Computed values

| compound | method | remark | result |
|---|---|---|---|
| melt-quenched amorphous Sb-Se-Ge (36 at.% Se and 28 at.% Ge, balance Sb) | r2SCAN with HSE06's shift | a learned potential made the glass | refractive index at a wavelength of 1550 nm 4.418 |
| amorphous Zr76Hf12Ti12 oxide | r2SCAN with HSE06's shift | a learned potential made the glass | theoretical Tauc bandgap E_g 4.59 eV; refractive index at a wavelength of 633 nm 2.191 |
| melt-quenched amorphous ITO (Sn:In = 79:21) | r2SCAN | a learned potential made the glass | zero-frequency dielectric constant 15.5 |
| melt-quenched amorphous lanthanum aluminum silicon titanium oxide (La0.54Al0.26Si0.11Ti0.09O1.6) | r2SCAN | a learned potential made the glass | formation energy -3.447 eV per atom |
| amorphous Si81N19 at 2.563 g/cm³ | r2SCAN with HSE06's shift | a learned potential made the glass; this method failed a lab check: refractive index | refractive index at a wavelength of 633 nm 3.918 |
| melt-quenched amorphous hafnium aluminum silicon oxide (Hf0.55Al0.33Si0.12O1.835) | r2SCAN with HSE06's shift | a learned potential made the glass | theoretical Tauc bandgap E_g 5.70 eV; refractive index at a wavelength of 633 nm 1.905 |
| melt-quenched amorphous Hf24.3Al13.7O47.7N14.3 | r2SCAN with HSE06's shift | a learned potential made the glass | theoretical Tauc bandgap E_g 4.18 eV; refractive index at a wavelength of 633 nm 2.120 |
| amorphous Sc46Al33La21 oxide | r2SCAN with HSE06's shift | a learned potential made the glass | theoretical Tauc bandgap E_g 5.60 eV; refractive index at a wavelength of 633 nm 1.972 |
| melt-quenched amorphous gallium zinc oxide (Ga0.65Zn0.35O1.325) | r2SCAN | a learned potential made the glass | zero-frequency dielectric constant 12.3 |
| amorphous In50Sn50 oxide | r2SCAN with HSE06's shift | a learned potential made the glass | refractive index at a wavelength of 633 nm 2.126 |
| melt-quenched amorphous Si-Na-O (cation ratio Si:Na = 79:21) | r2SCAN with HSE06's shift | a learned potential made the glass | theoretical Tauc bandgap E_g 6.65 eV; refractive index at a wavelength of 633 nm 1.483 |
| melt-quenched amorphous silicon sodium barium oxide (Si0.59Na0.24Ba0.17O1.47) | r2SCAN | a learned potential made the glass | zero-frequency dielectric constant 7.18 |
| amorphous Hf45Al26Zr22Ti7 oxide | r2SCAN | a learned potential made the glass | zero-frequency dielectric constant 19.9 |
| melt-quenched amorphous Hf-Ta-Al-O (cation ratio Hf:Ta:Al = 85:10:5) | r2SCAN+rVV10 | a learned potential made the glass | material density 8.997 g/cc; Young's modulus 142 GPa; cation coordination number (mean) 6.25; average bond length d_avg 2.080 Å; formation energy -3.61 eV per atom |
| melt-quenched amorphous Si-Ba-B-O (cation ratio Si:Ba:B = 76:17:7) | r2SCAN with HSE06's shift | a learned potential made the glass | theoretical Tauc bandgap E_g 6.51 eV; refractive index at a wavelength of 633 nm 1.534 |
| melt-quenched amorphous Se-Ge-As-Sb (26 at.% Ge, 17 at.% As and 13 at.% Sb, balance Se) | r2SCAN with HSE06's shift | a learned potential made the glass | refractive index at a wavelength of 1550 nm 3.379 |
| a-Ni7Mo3 | r2SCAN | a learned potential made the glass | material density 9.571 g/cc; average number of nearest neighbors per atom 12.2; average bond length d_avg 2.569 Å; formation energy 0.131 eV per atom |
| melt-quenched amorphous Si0.709N0.291:H (14 at.% H, mass density 2.332 g cm⁻³) | r2SCAN with HSE06's shift | a learned potential made the glass; this method failed a lab check: refractive index | refractive index at a wavelength of 633 nm 3.235 |
| amorphous Ge47S33Te20 | r2SCAN with HSE06's shift | a learned potential made the glass | refractive index at a wavelength of 1550 nm 3.718 |
| melt-quenched amorphous Se-As (41 at.% As, balance Se) | r2SCAN with HSE06's shift | a learned potential made the glass; this method failed a lab check: Tauc gap, between like materials | theoretical Tauc bandgap E_g 1.54 eV |
| melt-quenched amorphous Se-As-Ge-Si (29 at.% As, 19 at.% Ge and 11 at.% Si, balance Se) | r2SCAN+rVV10 | a learned potential made the glass | material density 4.239 g/cc; Young's modulus 24.9 GPa; average number of nearest neighbors per atom 2.87; average bond length d_avg 2.410 Å; formation energy -0.128 eV per atom |
| melt-quenched amorphous aluminum hafnium silicon oxide (Al0.41Hf0.36Si0.23O1.795) | r2SCAN+rVV10 | a learned potential made the glass | material density 5.568 g/cc; Young's modulus 126 GPa; cation coordination number (mean) 5.06; average bond length d_avg 1.913 Å; formation energy -3.32 eV per atom |
| melt-quenched amorphous boron silicon phosphorus oxide (B0.44Si0.39P0.17O1.865) | r2SCAN | a learned potential made the glass | zero-frequency dielectric constant 3.81 |
| amorphous Hf87Mg13 oxide | r2SCAN with HSE06's shift | a learned potential made the glass | theoretical Tauc bandgap E_g 5.45 eV; refractive index at a wavelength of 633 nm 2.071 |